{"formula": "AcCuOsO6", "sg": "P1", "xc": "r2SCAN meta-GGA", "computed band-gap energy [eV]": 0.28}
{"formula": "ordered Ba0.5Ca0.5O", "sg": "Pnma", "xc": "GW (G₀W₀@r2SCAN)", "computed band-gap energy [eV]": 4.86}